DFT results

crystal	system	theory	remark	result
isolated Al adatom on Al(111) with 0.25 ML of Ta substituted into the surface layer	-	r2SCAN+rVV10	the added element's arrangement is assumed	distance to the closest Ta atom at the energetically most favorable site 2.60 Å; zad − z_top(clean) at the lowest-energy site 2.06 Å; adatom local spin magnetic moment, magnitude, by Hirshfeld analysis at the energetically most favourable site 0.38 μB
a 3-atom Ir cluster on Si(111), with one CH3 on each top Si atom	lowest form found, unreacted with the surface	rev-vdW-DF2	the same calculation in r2SCAN+rVV10 missed its lab check; may include a change of the surface itself; an atom lies within the surface; includes the cost of raising sunken adatoms to the surface; rests on an intact structure that is metastable against reacting with the surface	Eb/n relative to isolated adatoms (positive = attractive) -0.45 eV; energy required to detach a single atom from the cluster onto the bare surface as an isolated adatom 0.88 eV
Cl in place of one Si atom 0.6 Å below the Ni-terminated δ-Ni2Si(100) surface	axes b < a < c, Cl relaxes off the site	r2SCAN+rVV10 on rescaled rev-vdW-DF2 geometries	the same calculation in rev-vdW-DF2 missed its lab check on pure metals; reference state: metastable, as a structure with a displaced host atom lies lower	E_seg (vs. equivalent site 3.5 Å deep, negative when this site is preferred) -3.74 eV
gas-phase dissociative ionization e⁻ + Et2O → CH3CH2OCH2 + CH3⁺ + 2 e⁻	parent molecule: diethyl ether	B2GP-PLYP-D3(BJ)//ωB97X-D3(BJ)	this method's mean absolute error is over its lab check's limit	thermochemical onset at 0 K 13.34 eV